First-principles data

When a hexagonal BN (0001)/monoclinic In$_{2}$Ge$_{2}$O$_{7}$ (010) junction is calculated with r2SCAN+rVV10, the separation work is 0.471 J m⁻², the minimum atom–atom distance between film and substrate is 2.66 Å and the interface dipole (ID) is -0.798 eV.